When PtRhSb in Pnma is calculated with GGA-PBEsol, the mean atomic volume is 17 A^3/atom.
When La3N4Th (310) in Pm-3m is calculated with r²SCAN, the specific surface energy is 1.0 J/m^2.
When α-LiAlO2 in R-3m is calculated with r²SCAN, the hydrogenic donor binding energy is 91.38 meV, the orbit radius of a donor electron in the hydrogenic model is 7.2 Å and the static dielectric constant for point-charge screening is 11.0.
When AlInAs2 grown cation-first on AlIn3As4 that is strained by +0.25% is calculated with GGA-PBEsol, the magnitude of the lattice strain in the barrier layer is 2.01 %.
When Ge solute in (001)-oriented Si (−3.9% strain) in contact with Cl at Δμ = −0.22 eV is calculated with VASP (PBE), the γ_surf is 0.589 J/m^2, the surface-clearing potential is -0.785 eV, the chemical-potential margin to the nearest phase boundary is 0.57 eV and the ΔE_seg is -0.0415 eV.
When Al2O3: α-Al2O3 with 1 C and 1 H added, and 1 Al and 2 O removed, in charge state +2, structure be61da is calculated with our DFT code (PBEsol), the energy difference ΔE with respect to the starting configuration is -1.40 eV.
We ran r²SCAN+rVV10 on CsHS in I4/m and found that its net magnetic moment μ is 0.0 μ_B/atom.
When the (001) surface of La2C2Te in Cmcm is calculated with r²SCAN+rVV10, the work function φ is 5.0 eV.